HI$_{2}$Sc (R3m, no. 160); HSE06+D3(BJ); direction-averaged hole mass m$_{h}$ (harmonic mean) 1.130 m_0; Hill shear modulus 22.77 GPa; isotropic Young's modulus in the Voigt–Reuss–Hill (VRH) scheme 56.33 GPa; ν (Hill average) 0.237
F$_{5}$MgMo (C2/c, no. 15); r²SCAN (remark: not the ground state); largest local magnetic moment (spin contribution) 1.950 Bohr magnetons
Pb3O4 (Pbam), Se substituting for O (4-fold site), 1 in 16; DD-RSH-CAM; theoretical width of the largest electronic gap close to E$_{F}$ 2.581 eV; theoretical gap between the highest occupied and lowest unoccupied levels 2.581 eV [experiment: undoped Pb3O4 (red lead, P42/mbc): band gap = 2.14 eV]
WCu4Al3 (P4/mmm), (110) surface, 7.8 Å film; HSEsol (remark: doubtful); work function Φ 4.53 eV
AlAs$_{5}$B$_{2}$Ga$_{2}$ (R3m, no. 160); LDA (remark: doubtful: it includes the strain energy of another functional's geometry); formation enthalpy -0.05 eV/atom
Nb4AlSnC2 (P-6m2), Ge substituting for C, 1 in 8; r²SCAN; a-axis length 3.233 Å; cell parameter along the c axis 13.90 Å; average nearest-neighbor distance at the 6-coordinate dopant site 2.423 Å; relative variation of the volume per atom 3.405 %
F$_{4}$Ir (010) (Fdd2, no. 43), 14.3 Å thin film; r²SCAN; surface energy per unit area 0.68 J/m^2
Ga$_{2}$Sc$_{2}$Zr (100) (P4/mbm, no. 127), 11.4 Å thin film; r²SCAN; surface energy per unit area 1.72 J/m^2